RPBE//rev-vdW-DF2 run on dissociation of adsorbed SiH3Cl into adsorbed SiH2Cl and H on Co/Si-terminated CoSi(100) at a preadsorbed Si coverage of 13.7 nm⁻², slab cell with a surface area of 1.17 nm² finished: reverse activation barrier from the separately adsorbed products = 2.00 eV, E_TS − E(gas-phase reactant) = 0.95 eV
r²SCAN run on non-crystalline Ga-Zn oxide of metal composition Ga:Zn = 2:1, O atom (bonded to 2 Ga and 1 Zn; 2.74 Å from the defect) at an O vacancy (charge 0; the missing O was bonded to 3 Ga; nearest metals Ga at 1.4 Å, Ga at 1.6 Å, Ga at 2.0 Å, Zn at 3.4 Å and Ga at 3.5 Å) (remark: such values missed their lab check; a learned potential made the glass) finished: C_Q (e²qQ/h) of ¹⁷O = 4.88 MHz, electric-field-gradient (EFG) asymmetry η = 0.64